Simulation summary

[HISS] In1 Sn3 (100) surface [I4/mmm], 7.0 Å film: calculated electronic band gap = 0.00 eV
[PBEsol] Ca4IrZn [C2/c], (001) surface, 5.5 Å film: avg. NN distance rNN = 2.716 angstrom, extent of the slab's atomic coordinates along the surface normal = 4.738 angstrom, shortest interatomic distance d_min = 2.493 angstrom
[HSE06] Li2Ba2ZrS5 [C2/m], (010) surface, 4.0 Å film: E_vac − E_VBM = 5.97 eV
[r2SCAN+D4] Al3 Cu2 [P-3m1]: cell volume per atom = 14.4 Å^3/atom
[PBEsol] Ca1 Ge1 Rh1 Si2 (100) surface [I4mm], 8.3 Å film: surface formation energy = 1.12 J m⁻²
[PBEsol] Cr4 Te8 V1 [P-3m1], Sn incorporated on the Cr sublattice (8-fold site), 1 in 8: lattice parameter a = 7.710 angstrom, c = 6.602 angstrom, ⟨d⟩ from the doped site to its 8 NNs = 3.236 angstrom, change in cell volume per atom = 10.75 %
[r²SCAN] Pt5Ag [Pm]: cell volume per atom = 15.6 Å^3/atom
[r2SCAN+rVV10] Mn1 Pd2 Pt1 [P4/mmm], Co incorporated on the Mn sublattice, 1 in 8 (remark: doubtful: it includes the strain energy of another functional's geometry): energy of substitution = 1.46 eV
[WC] Co2 Sc2 Zr3 [P-1]: DOS near EF (about ±0.4 eV) = 1.166 states/eV per atom
[HSE06] Fe1 Ir2 (11-20) surface [P-3m1], 5.3 Å film: calculated electronic band gap = 0.00 eV
[PET-OMAD-S (machine-learned potential)] Ir2 La2 Pd1 Zn1 [C2/m]: bulk modulus = 130 GPa
[PBEsol] Au2 Cu1 Te4 [C2/m], Se incorporated on the Te sublattice (7-fold site), 1 in 16: DOS near EF (about ±0.4 eV) = 0.485 states/eV per atom